Calculated properties

CH3C(C)CH3* + O* → CH3C(C)CH2* + OH* on Ru(0001) was studied in harmonic transition-state theory on r²SCAN+rVV10//rev-vdW-DF2 (remark: the same calculation in rev-vdW-DF2 missed its lab check on barriers), where its log10 of the site-normalized forward rate constant in s⁻¹ at unit coverages, 200 °C equals -1.3, its log10 of the site-normalized forward rate constant in s⁻¹ at unit coverages, 300 °C equals 1.2, its log10 of the site-normalized forward rate constant in s⁻¹ at unit coverages, 400 °C equals 3.0 and its common logarithm of the rate constant of the back reaction in s⁻¹ per site, at 300 °C and unit coverages equals 4.5.